Calculated properties

| Compound | System | Method | Remark | Result |
|---|---|---|---|---|
| a-InGaZnO₄ obtained at a quenching rate of 3 K ps⁻¹ | O atom (bonded to 1 Ga and 3 Zn; 3.16 Å from the defect) at an O vacancy holding one H (charge +1; as H on metal; the missing O was bonded to 2 Ga and 1 Zn; nearest metals Ga at 1.7 Å, Zn at 1.8 Å, Ga at 2.1 Å, Zn at 3.6 Å and In at 3.6 Å) | LAK on r²SCAN geometries | such values missed their lab check; a learned potential made the glass; includes a lasting rearrangement of the glass | ¹⁷O quadrupole coupling C_Q (eQV_zz/h) -2.21 MHz |
| amorphous mixed oxide of indium, gallium and zinc in the atomic proportions 10:1:1 | O atom (bonded to 3 In and 1 Zn at 2.08 to 2.52 Å), defect-free, quenched sample 3 | r²SCAN | such values missed their lab check; a learned potential made the glass | ¹⁷O quadrupole coupling C_Q (eQV_zz/h) -2.58 MHz; quadrupolar asymmetry 0.32 |